Calculated properties

r2SCAN+rVV10 run on monoclinic YTbNa2Se4 [P2/m] finished: hole mass (along b) = 0.58 m_e, hole mass (along a) = 0.58 m_e, hole mass (normal to the ab plane) = 2.4 m_e
r2SCAN+rVV10 run on Rb4Br3Cl [Pm-3m] finished: theoretical band gap = 5.0 eV
DFT (r2SCAN) run on YMo2Fe5Co5 [P-1] finished: site moments (Y) = -0.25 μB, site moments (Mo) = -0.19 μB
DFT (r2SCAN) run on orthorhombic ZnNi2Fe [Cmmm] finished: net moment = 1.0 μB per atom